{"formula": "Hf2 La1 O8 Ta1", "sg": "I-4", "case": "lattice parameters set to LuHf2TaO8 values", "xc": "PBEsol", "direction-averaged hole mass mh (harmonic mean) [m_0]": 2.201}
{"formula": "In1 P1 S1 Zn1", "sg": "R3m", "xc": "PBEsol", "atomic volume [Å³ per atom]": 22.6}
{"formula": "O1 Pb1", "case": "freestanding sheet, lattice parameters set to SnO values", "xc": "PBEsol", "E_vac − E_VBM [eV]": 5.02}
{"formula": "Hf1 S4 Sn1", "sg": "P3m1", "case": "sheared by +0.75% between the [1-100] and [11-20] axes", "xc": "GLLB-SC", "remark": "doubtful", "direction-averaged hole mass mh (harmonic mean) [m_0]": 0.472}
{"formula": "Ag1 Al1 O2", "sg": "Pna21", "case": "(010) plane strained biaxially by +2.4%, remaining dimensions unchanged", "xc": "HSE06@PBE", "calculated minimum direct band gap [eV]": 2.515}
{"formula": "Mg3Cd3S5Se", "sg": "P3m1", "case": "+4.5% shear strain between [1-100] and [11-20]", "xc": "HSE06@PBE", "calculated energy gap [eV]": 2.44}
{"formula": "WCu", "sg": "P4/mmm", "xc": "WC+SOC", "near-Fermi-level density of states (DOS, window half-width ≈ 0.2 eV) [states/eV per atom]": 0.808, "mean magnitude of the group velocity on the Fermi surface [10⁵ m/s]": 4.752}
{"formula": "Be3CdO4", "sg": "I-42m", "case": "on the lattice of Be3ZnO4", "xc": "r2SCAN+rVV10", "calculated energy gap [eV]": 4.00}
{"formula": "C1 Ti1", "sg": "P63mc", "xc": "revTPSS", "near-Fermi-level density of states (DOS, window half-width ≈ 0.2 eV) [states/eV per atom]": 0.126}
{"formula": "O6 Sr2 Ta1 Ti1", "sg": "P4/mmm", "case": "sheared by +4.5% between the [110] and [001] axes", "xc": "SCAN", "near-Fermi-level density of states (DOS, window half-width ≈ 0.2 eV) [states/eV per atom]": 0.203}
{"formula": "Al1 As1 Ni2", "sg": "Pmn21", "xc": "PBE", "remark": "doubtful", "N(EF) [states/eV per atom]": 0.344}
{"formula": "Se1 Te3 Zn4", "sg": "Pmm2", "xc": "PET-OMAD-S+D3(BJ) (machine-learned potential)", "Hill-averaged shear modulus GH [GPa]": 24.30, "Young's modulus (Voigt–Reuss–Hill average) [GPa]": 63.88, "polycrystalline Poisson's ratio ν (Hill average)": 0.314, "vL (polycrystal) [km/s]": 3.909, "vt (polycrystal) [km/s]": 2.035, "Debye temperature ΘD from the average sound velocity [K]": 230.1}
{"formula": "Cd1 O2 Sn1", "sg": "P4/nmm", "case": "at 3 gigapascals", "xc": "LDA", "me* [m_0]": 0.59}
{"formula": "Hf2 O8 Ti1 V1", "sg": "Cm", "xc": "PBE", "largest single-site spin moment (m_max) [μB]": 1.071}
{"formula": "cubic KTaO3", "experimental value": "electron mass = 0.8 m_e (perovskite, density-of-states, Seebeck coefficient)", "xc": "r2SCAN", "me* [m_0]": 0.42}
{"formula": "Co2 Ni2 Pt1", "sg": "R-3m", "case": "(0001)-plane biaxial strain: +1.6%", "xc": "PBEsol", "strain along the (0001) plane normal [%]": -0.977}